Computed values

Calculations on the removal of one surface atom as YCl3(g) on bixbyite-type Y2O3(111) prehydroxylated with 3.1 OH/nm² in bridge sites, after uptake of 4.1 HCl/nm² (in-plane supercell area: 1.94 nm2) with RPBE//r²SCAN+rVV10 (remark: not checked against measurements; a rebuilt layer, which a real surface needn't reach; an upper bound) yield a lowest removal energy found among the sites, with any ligands supplied by the surface of 4.45 eV.

Calculations on [Hf(H3SiO4)2(OH)3(H2O)]⁻ in aqueous solution (octahedral, singlet, ligand bound by 2 O, protonated at O ×6; ligand, in any protonation state: silicate) with B3LYP-D4/C-PCM with no outer waters yield a highest ν_harm of 3848 cm⁻¹.

With transition-state theory on r²SCAN+rVV10, we obtain for the etch step (*Ge)2(*GeH)GeBr + HF(g) → (*Ge)2GeBrF + *GeH2 (HF breaking the Ge-Ge dimer bond) on Ge(100)-(2×1), with one H on each dimer atom (1.28 nm² cell) (remark: this method missed its lab check on barriers) a log10 of the elementary-step rate per free surface site in s⁻¹ from the gas at p = 1 Torr and T = 25 °C of -16.4, a log10 of the elementary-step rate per free surface site in s⁻¹ from the gas at p = 1 Torr and T = 250 °C of -8.0, a log10 of the elementary-step rate per free surface site in s⁻¹ from the gas at p = 1 Torr and T = 600 °C of -3.4, a log10 of the forward rate constant (s⁻¹) at 25 °C, starting from the adsorbed reactant of -12.7, a log10 of the forward rate constant (s⁻¹) at 250 °C, starting from the adsorbed reactant of -1.9 and a log10 of the forward rate constant (s⁻¹) at 600 °C, starting from the adsorbed reactant of 3.8.

With ωB97M-V/SMD//B3LYP-D4, we obtain for the intermediate in the aqueous cleavage of the Si-O bond of Si(OSiH3)(CH3)2-OSiH3 (a cluster model of a low-k organosilicate) by H3PO4 with H3O⁺ (3 further explicit waters, etchant at 1 mol/L, its parts already together, associative path; at this point: adduct) a Wiberg bond index of the Si–O bond to the leaving group of 0.28, an intrinsic atomic orbital partial charge on the central silicon atom of 1.65 e and an IAO atomic charge on the departing O atom of -0.85 e.

Calculations on the aqueous cleavage of the Hf-O bond of HfF3-OHf(OH)3 (a cluster model of HfO2) by HF2⁻ (3 further explicit waters, etchant at 1 mol/L, a path on which the metal first binds the new group) with LC-ωPBE-D3(BJ)/SMD//B3LYP-D4 (remark: this method missed its lab check; the change with temperature is unreliable; the metal has fewer neighbors than in many solids, so may react far more easily than its film; the metal may hold too few waters; ωB97M-V's barriers on metals are below measured ones; forms with a further bridge, which can be much lower, were left out) yield a log10 k (Eyring, per bond, k in s⁻¹, 80 °C, 1 M etchant) of 3.8.

With r2SCAN, we obtain for a S(As)-H(i) pair in CuAu-I ordered InGaAs2 [P-4m2] (In/Ga ordered on alternating (001) planes (real alloy mostly random), charge state 0, Cs symmetry) a H–Ga bond length at the defect (64-site supercell, single k-point) of 1.610 angstrom, a S–Ga bond length at the defect (64-site supercell, single k-point) of 2.373 angstrom and a total spin moment m_spin of 0 μB.

With r²SCAN+rVV10, we obtain for the reaction Zn-O + HBr → Zn-Br + H-O of one molecule with one Zn-O bond in InGaZnO4 with an amorphous structure (one representative bond, r = 2.01 Å, attacked atom Zn (neighbors O ×4), leaving atom O (neighbors Zn ×2, In ×2, angles to the bond 107°/118°/127°)) (remark: this method missed its lab check on reaction energies; a learned potential made the glass; other bonds change too; the search is unsure in glasses with a metal; the molecule falls apart with no barrier) a Gibbs free energy of reaction at 25 °C with each gas at 1 bar of 1.62 eV, a Gibbs free energy of reaction at 400 °C with each gas at 1 bar of 2.21 eV and a Gibbs free energy of reaction at 900 °C with each gas at 1 bar of 2.98 eV.

Calculations on the point defect Sr(Zn) in MgZn7Se8 [F-43m] (ordered alloy, Wyckoff position 4b coordinated by 4 Se atoms at 2.47 Å on average, in the growth limit that minimizes the defect formation energy, with Sr and Zn chemical potentials of -4.68 and -1.67 eV referenced to the pure elements) with r²SCAN with HSE06 band edges (remark: not converged with the cell's size; not checked against measurements) yield a defect formation energy of the +2 charge state for EF at the valence band edge of 1.91 eV, a defect formation energy of the 0 charge state for EF at the valence band edge of 1.59 eV and a defect formation enthalpy with the Fermi energy at midgap of 1.59 eV.

Calculations on a single Y adatom on Rh(111) with RPBE (remark: the same calculation in r2SCAN+rVV10 missed its lab check on metal adatoms) yield an E_ads (vs. isolated atom, negative = bound) of -5.719 eV.

With DD-PBE0 on HSE06 geometries, we obtain for a La(Hf)-W(Hf) pair in HZO (HfZrO4) [Pc] (polar orthorhombic phase, Hf and Zr in alternate (001) planes, charge -2, spin 3/2, about C1 symmetry, nucleus: Hf with 7 O at 2.03 to 2.28 Å, 3.78 Å from the atom with the most spin) a site spin magnetisation (Voronoi-cell integration) of 0.009 electrons.

With r²SCAN ΔSCF on r²SCAN+rVV10 geometries, we obtain for a surface Ta atom (bonded to 10 Ta, and to 2 C and O of the adsorbate; level with the adsorbate-free surface's top heavy atom) beside the adsorbed product of the step W(CO)5* → W(CO)4* + CO* (earlier: W(CO)6 dissociates at its bond to CO) on Ta(110) (clean surface) (areal coverage of 0.81 per square nanometer) (remark: its lab check passed, but had no case like this; the product may have lower forms) a Ta 4f7/2 core-level binding energy relative to EF (calibrated against one experimental peak) of 22.16 eV, a ΔBE(Ta 4f7/2) vs. the substrate peak of 0.60 eV, an initial-state part of BE(Ta 4f7/2) − BE(substrate Ta 4f7/2) of 0.45 eV and a Ta 4f7/2 final-state shift vs. the substrate line of 0.15 eV.

With PBEsol on HSE06 geometries, we obtain for Ga on In's site next to interstitial O in bixbyite In2O3 [Ia-3] (charge +1, spin 1/2, on the In site with 6 O at a mean 2.19 Å, about C1 symmetry, nucleus: In with 6 O at 2.09 to 2.23 Å, 3.17 Å from the atom with the most spin) an e²Qq/h of ¹¹⁵In of 167 MHz and a site spin magnetisation (Voronoi-cell integration) of 0.000 electrons.